formula & symmetry & system & method & remark & result \\
\hline
cubic Y2O3 & Ia-3 & F on O's site next to a vacancy of O, in the lowest form on its migration path & DFT-PBEsol & the pair may not be bound; a rival form or path lies close; not checked against measurements & lowest of the three principal elastic dipole components, charge +3, Fermi level pinned to the VBM (positive = lattice dilation) 2.3 eV; middle eigenvalue of the elastic dipole tensor, charge state +3, EF at the valence band maximum (positive for lattice expansion) 5.7 eV; largest principal value of the elastic dipole tensor in charge state +3 with the Fermi level at the VBM (positive for lattice expansion) 7.0 eV \\
pre-reactive complex for the protonolysis reaction PtCl2(CO)2 + CH3CH2OH → Pt(CH3CH2O)Cl(CO)2 + HCl in the gas phase & - & multiplicity = 1 & ωB97X-D3(BJ) & - & S − ΣS(free reactants) at 298 K, 1 bar -145.3 J/(mol K); Hirshfeld charge of the first reactant fragment 0.02 e \\
In-Ga-Zn oxide (amorphous, 3:1:1 metal atomic ratio) & - & Ga atom (bonded to 4 O; to 5 O without the defect; 3.98 Å from the defect) at interstitial H (charge -1; as H on metal; nearest metals Ga at 1.8 Å, In at 1.9 Å, Zn at 3.0 Å, In at 3.4 Å and In at 3.4 Å) & LAK on r²SCAN geometries & such values missed their lab check; a learned potential made the glass; usually not the lowest form at this charge & NQCC C_Q for Ga-71 -13.7 MHz \\
bromellite (beryllium monoxide) & - & v_Be-mediated Cd_Be diffusion, path: the lowest for long-range travel within one plane, charge -2 & DFT-HSE06 & not checked against measurements & migration energy 2.10 eV \\
MgZnO2 (Pmc2₁) with 3.12% In on the Mg site, 6.6×10²⁰ In atoms/cm³ & - & long-range-ordered alloy, regularly spaced neutral dopants, constrained to the pristine r2SCAN cell, no SO coupling & DFT-r2SCAN & not checked against measurements & shift of the lowest VBM sublevel (doped − undoped) -0.044 eV; lowest-sublevel spectral weight of the split valence band edge Ev 20 %; energy of the second-lowest VBM-derived level in the doped crystal relative to the undoped VBM -0.002 eV; spectral weight of the second-lowest VBM-derived level 75 % \\
inward diffusion of O at the Al/Ru-terminated RuAl(110) surface & - & the most weakly bound atom of an adsorbed layer of 10.5 O atoms/nm² (8 per cell), with the others left on the surface, from its most stable site up to 2.15 Å deep to that 2.15 to 4.3 Å deep & BEEF-vdW + harmonic transition-state theory on rescaled rev-vdW-DF2 geometries and vibrations & not checked against measurements & log10 k (k in s⁻¹) at 200 °C -6.5; log10 k (k in s⁻¹) at 300 °C -3.1; log10 k (k in s⁻¹) at 400 °C -0.7 \\
formation of Ni(CH2CHCH2)(CH2CHCH)* and H* from Ni(CH2CHCH2)2* on the Al/Ni-terminated NiAl(110) slab with CH3CH(CH2)CH3 preadsorbed at a surface density of 2.1 nm⁻² & - & 0.94 nm² of surface per periodic cell & rev-vdW-DF2 & - & C-H bond length in the transition state (breaking bond) 1.72 Å; transition-state imaginary-mode wavenumber with immobile slab atoms, sign dropped 800 cm^-1; net Bader charge on the adsorbate in the activated complex -1.12 e; zero-point energy correction to the forward activation energy -0.14 eV \\
CH3CH(CH3)OH adsorbed on Mo(110) with a precoverage of 1.7 C6H6 nm⁻² & - & 1.75 nm² of surface per periodic cell & rev-vdW-DF2 & this method missed its lab check on clean surfaces & binding energy to the surface (negative if bound) -0.84 eV \\
glassy La2Hf2O7 & - & reaction Hf-O + H2 → Hf-H + H-O of one molecule with one Hf-O bond, at one 2.15 Å bond picked for a low transition state and for a low product, with the attacked Hf bonded to 6 O, and the leaving O to 2 Hf and 2 La at angles of 90°, 123° and 126° to the bond, in the product & r²SCAN+rVV10 & a learned potential made the glass; other bonds change too & Bader effective charge of the Hf being attacked 2.53 e; Bader charge on the leaving O atom -1.40 e; QTAIM charge of the molecule's attacking H atom -0.62 e; Bader charge q(H) of the transferred atom 0.64 e \\
ScAl7N8 & Cm & Mn-on-Sc substitution, ordered compound, μi set to the pure elements & DFT-HSE06 & a hybrid suits this metal reservoir poorly; not checked against measurements & defect formation energy E^f for a mid-gap Fermi level 2.69 eV; q minimizing the formation energy E_f(q) at EF = Eg/2 above the VBM -1 e; defect formation energy at the valence band maximum (q = +2) 0.18 eV; defect formation energy at the valence band maximum (q = +1) 1.24 eV; defect formation energy at the valence band maximum (q = 0) 2.87 eV; defect formation energy at the valence band maximum (q = -1) 5.37 eV \\
a-In-Zn-O (cation ratio In:Zn = 2:1) & - & In atom (bonded to 5 O; to 6 O without the defect; 2.00 Å from the defect) at an O vacancy (charge 0; the missing O was bonded to 4 In; nearest metals In at 2.0 Å, In at 2.0 Å, In at 2.5 Å, In at 2.6 Å and In at 3.3 Å) & DFT-r2SCAN & such values missed their lab check, which had only other elements; a learned potential made the glass; it may ionize in a larger cell; includes a lasting rearrangement of the glass & ¹¹⁵In quadrupolar coupling constant C_Q 132 MHz; asymmetry parameter η of the electric field gradient tensor 0.86 \\
reaction (CH3)3CNH2* → CH3C(CH2)(CH3)NH2* + H* on Ru(0001) precovered with 1.3 COD per nm² & - & 1.59 nm² cell, cod: 1,5-cyclooctadiene & harmonic transition-state theory on RPBE//rev-vdW-DF2 & any barrier to entering the layer is left out; may be too fast, as any rise to the separated fragments isn't counted & decadic logarithm of the reactive sticking coefficient at 300 °C in the absence of blocking by the layer -12.0 \\
cubic gallium monoarsenide & - & Zr-on-Ga substitution, spin-polarized, total moment 0 μB at charge state +1 and 1 μB at charge state 0 & DFT-r2SCAN & such values missed their lab check & 0 K emission peak width (FWHM) for capture of a VBM hole by the 0 charge state 0.10 eV \\
4H-carborundum & - & complex of a vanadium-on-Si substitution and a C vacancy defect, 4H polytype, charge +1, spin 1, on the hexagonal site of C and the hexagonal site of Si, about C3v symmetry, nucleus: V with 3 C at 2.01 to 2.02 Å, part of the defect and with the most spin & DFT-HSE06 & transition-metal guests' couplings missed their lab check; the orbital term is left out, and may be large & ⁵¹V principal hyperfine parameter Aii closest to zero -34.1 MHz; principal ⁵¹V hyperfine coupling constant of intermediate magnitude -46.9 MHz; principal ⁵¹V hyperfine coupling constant of largest magnitude -46.9 MHz; core spin-polarization contribution to A_iso(⁵¹V) -209 MHz \\
InMe3 adsorbed on bare tetragonal W2N(001), of the β-Mo2N type & - & coverage 0.68 per nm², reacted: split into InCH3 (on W) and 2 × CH3 (on W), 2 In-C bonds opened & r²SCAN+rVV10 & this method missed its lab check; the surface is metastable, as it has a lower form & adsorption energy of the reacted state relative to the gas-phase molecule (negative if exothermic) -4.02 eV \\
amorphous In-Zn oxide (In:Zn = 1:3) & - & O atom (bonded to 2 In and 1 Zn; to 3 In and 1 Zn without the defect; 2.62 Å from the defect) at an O vacancy holding one H (charge -1; as H on metal; the missing O was bonded to 3 In and 1 Zn; nearest metals Zn at 1.8 Å, In at 1.9 Å, Zn at 2.0 Å, In at 2.8 Å and In at 3.7 Å) & DFT-r2SCAN & such values missed their lab check; a learned potential made the glass; it may ionize in a larger cell; metals trap two of the electrons, and in HSE06 such forms are almost never as stable as charge +1; includes a lasting rearrangement of the glass & NQCC C_Q for ¹⁷O 3.80 MHz; asymmetry parameter η of the electric field gradient tensor 0.70 \\
corundum-type gallia & - & Sr-on-Ga substitution & r²SCAN with HSE06 band edges & a further charge may be stable; this method missed its lab check & most positive stable charge state 3 e; lower end of the stable charge-state range -1 e \\
Ni2Al3 & P-3m1 & fluorine trapped by the nickel vacancy, F coordinated by 2 Al & PBEsol on rescaled r²SCAN geometries & not checked against measurements & vacancy trapping energy of interstitial fluorine neglecting zero-point energy (positive when trapping is favorable) 0.94 eV; zero-point-corrected vacancy binding energy E_bind of interstitial F (ZPE from r2SCAN, positive when binding is favorable) 0.95 eV \\
amorphous In-Ga oxide (In:Ga = 1:5) & - & Ga atom (bonded to 5 O; to 4 O without the defect; 3.67 Å from the defect) at an O vacancy holding one H (charge +1; as H on metal; the missing O was bonded to 1 In and 2 Ga; nearest metals Ga at 1.8 Å, In at 2.3 Å, Ga at 3.0 Å, Ga at 3.6 Å and Ga at 3.7 Å) & LAK on r²SCAN geometries & such values missed their lab check; a learned potential made the glass; includes a lasting rearrangement of the glass & NQCC C_Q for Ga-71 -13.6 MHz \\
hafnium zirconate & Pc & complex of a W-on-Hf substitution and an Y-on-Hf substitution, polar orthorhombic phase, Hf and Zr in alternate (001) planes, charge +1, atom: W with 7 O at 1.82 to 2.20 Å, part of the defect & DFT-r2SCAN & - & ground-state Bader charge of W 3.04 e \\
tantalum(III) nitride & Fm-3m & freestanding 0.64 nm (111) film, 5 atomic layers, symmetric Ta termination & DFT-r2SCAN & not checked against measurements & formation energy per atom relative to the bulk compound at 0 K (chemical potential of excess atoms taken from tantalum metal) 0.510 eV/atom; 0 K surface excess energy per nominal area with a metallic Ta reservoir for off-stoichiometric atoms 2.43 J m-2 \\
GeO2(110) (rutile, initially clean) following 1:2 O-to-Cl exchange of 1.9 O/nm² & - & simulation cell with a 1.07 nm² cross-section parallel to the surface & r²SCAN+rVV10 & sensitive to the slab's thickness & mean Bader charge before modification of surface Ge bonded to 1 Cl of the added atoms 2.54 e; post-modification mean Bader charge of surface Ge bound to 1 added Cl 2.48 e; mean Ge–O back-bond length before modification, for back bonds that stay intact, surface Ge bonded to 1 of the added Cl 1.907 Å; ⟨d(Ge–O)⟩ of the intact back bonds after modification for surface Ge bonded to 1 of the added Cl atoms 1.908 Å \\
In-Ga-Zn oxide (amorphous, 10:1:1 metal atomic ratio) & - & O atom (bonded to 3 In; 2.13 Å from the defect) at interstitial H (charge +1; as a hydroxyl; nearest metals In at 2.5 Å, In at 2.6 Å, In at 2.6 Å, In at 2.8 Å and In at 3.1 Å) & LAK on r²SCAN geometries & such values missed their lab check; a learned potential made the glass; includes a lasting rearrangement of the glass & NQCC C_Q for ¹⁷O 2.96 MHz \\
single Sc atom on unsupported 1H-phase WSe2 monolayer with a pore left by removing one W and its full shell of six Se & - & - & HSE06+rVV10 on r²SCAN+rVV10 geometries & the same calculation in r2SCAN+rVV10 missed its lab check; the empty opening is metastable & adsorption energy at the most stable site, relative to the isolated atom (positive = bound) 6.87 eV; energy of the transition state for crossing the sheet, with the free atom as zero -6.59 eV; energy relative to an adatom on the pristine sheet at its deepest site -5.69 eV; energy relative to an adatom on the pristine sheet at the transition state for passing through -5.41 eV \\
In-Ga-Zn oxide (amorphous, 3:2:1 metal atomic ratio) & - & O atom (bonded to 3 In and 1 Ga at 1.85 to 2.41 Å), defect-free, melt-quenched sample 4 & r²SCAN with semicore states & such values missed their lab check; a learned potential made the glass & NQCC C_Q for ¹⁷O 2.53 MHz \\
InGaZnO4 (R3m) with Br on 2.78% of the O sites (1.4×10²¹ cm⁻³) & - & crystal with Ga and Zn in separate layers, periodic array of neutral dopants, site beside 1 Ga and 3 Zn, at the undoped r2SCAN lattice, site symmetry m, no spin-orbit coupling & TASK on r²SCAN geometries & the same calculation in HSE06 missed its lab check & EF − EV 4.035 eV; shift of the absorption edge to higher energy 1.379 eV; optical (conductivity) effective mass of electrons 0.471 m_e; ħω_p 2.00 eV \\
monoclinic ZrO2 & P21/c & Cl on O's site next to La on Zr's site, in its lowest form at each charge & DFT-HSE06 & the supercell may bias an open shell's anisotropy; unreliable, as a carrier is only weakly bound; not checked against measurements & ε(0/-1) − E_VBM at ΔV/V = -1.5% (hydrostatic) 4.983 eV; ε(0/-1) − E_VBM at ΔV/V = +1.5% (hydrostatic) 4.914 eV; Fermi level above EV at which the stable charge state changes between 0 and -1, with -2% biaxial strain in the (001) plane 5.036 eV; Fermi level above EV at which the stable charge state changes between 0 and -1, with +2% biaxial strain in the (001) plane 4.890 eV; ε(0/-1) − E_VBM under [100] uniaxial stress at -1% strain 4.982 eV; ε(0/-1) − E_VBM under [100] uniaxial stress at +1% strain 4.899 eV \\
PtAl2 & Fm-3m & interstitial Cl, most stable site, Cl takes a site of Pt and pushes that atom out, Cl next to 8 Al, host Pt displaced off the lattice sites, Cl taken from HCl with release of H2 & DFT-r2SCAN & not checked against measurements; the lowest interstitial has a host atom off its site, which may take a high barrier to reach; in the undisturbed crystal it would dissolve less, bind to vacancies much more strongly and perhaps move faster & energy of solution ΔE_sol (ZPE not included) 1.37 eV; heat of solution with zero-point correction 1.35 eV \\
baddeleyite-type hafnium dioxide & - & complex of a Si-on-Hf substitution and a Si-on-Hf substitution, charge +1, C1 symmetry, local vibrational mode: the 2nd highest of 2, mainly a stretch of O-Si & DFT-r2SCAN & - & mode kinetic energy fraction on O at 1.66 Å from the defect's Si 0.53; modal KE fraction on the defect Si with the smaller d_min(Si–O) 0.30; mode kinetic energy fraction on O at 1.67 Å from the defect's Si 0.03; mode kinetic energy fraction on O at 1.71 Å from the defect's Si 0.02 \\
nitrogen vacancy with an added hydrogen atom near the interface of Al2O3 deposited on GaN(0001) & - & Ga-face GaN(0001)/Al2O3, interface no. 1, 4.1 Å on the GaN side & DFT-HSE06 & one site in one model; a metastable level; the passivant doesn't stay bonded at the defect; its depth differs with its charge; this method missed its lab check & Fermi level position above the GaN VBM where the stable charge state changes between +4 and +3 0.39 eV \\
gaseous IrH(CO)2 & - & name: dicarbonylhydridoiridium & binary-encounter-Bethe (BEB) theory on G0W0 levels//ωB97X-D3(BJ) & not checked against measurements & ionization rate constant Kiz for Maxwellian electrons at Te = 2 eV 7.1e-16 m³/s; ionization rate constant Kiz for Maxwellian electrons at Te = 3 eV 4.4e-15 m³/s; ionization rate constant Kiz for Maxwellian electrons at Te = 5 eV 2.3e-14 m³/s; ionization rate constant Kiz for Maxwellian electrons at Te = 10 eV 1e-13 m³/s \\
molybdenum mononitride & Pnma & solute Bi atoms, chemical potentials bounded by the elemental phases or spontaneous vacancy formation, competing compounds not considered & RPBE on r²SCAN geometries & the same calculation in r2SCAN missed its lab check; the perfect host can distort, which makes this less sure; this route is in doubt & equilibrium Ea for Mo-vacancy-assisted diffusion from the ground-state site, Mo-rich 2.35 eV; equilibrium Ea for Mo-vacancy-assisted diffusion from the ground-state site, N-rich 1.91 eV \\